DFT results

Q: What does HSE12s give for a (0 1 0) slab of Nb3WMo6 [P21/m] (8.9 Å slab)?
A: The density of states within about 0.2 eV of the Fermi level is 0.607 states/eV per atom.

Q: What does r²SCAN give for a (1 1 0) slab of Zr2CrZn [P4/mmm] (6.9 Å slab) (remark: doubtful)?
A: The density of states within about 0.2 eV of the Fermi level is 0.777 states/eV per atom.